First-principles data

- CH₃CHC* on Ni(111): rev-vdW-DF2 minimum bond length from adsorbed-species carbon to surface nickel 1.84 angstrom, length of the longest C-C bond within the adsorbed species 1.50 angstrom, d_C–H of the adsorbed species 1.10 angstrom
- CH₃N(CH₂)CCHN(CH₂)CH₂ adsorbed on δ-Ni₂Si(100) (b < a < c setting) with Ni termination: rev-vdW-DF2 minimum bond length from adsorbed-species carbon to surface nickel 1.91 angstrom, max. C-N bond length (adsorbate) 1.46 angstrom, C–C bond length in the adsorbate 1.44 angstrom
- CH3C(CH)NCHCHNC(CH3)CH3 adsorbed on Al/Ni-terminated NiAl(110): rev-vdW-DF2 minimum bond length from adsorbed-species carbon to surface nickel 2.00 angstrom, minimum bond length from adsorbed-species carbon to surface aluminum 2.13 angstrom, minimum bond length from adsorbed-species nitrogen to surface aluminum 1.88 angstrom, length of the longest C-C bond within the adsorbed species 1.50 angstrom, max. C-N bond length (adsorbate) 1.45 angstrom